Formula	Case	Theory	Remark	(-1/-2) charge transition level above the VBM of Si0.25Ge0.75 [eV]
V_Ge near the SiO2/Si0.25Ge0.75(001) interface (Si0.25Ge0.75 strain-relaxed)	2.1 Å deep in Si0.25Ge0.75 from interface 2, site coordinated by 2 Ge and 2 Si	r²SCAN	one site in one model; the carrier is trapped on other atoms nearby; not converged with the cell's size; the same calculation in HSE06 missed its lab check	0.34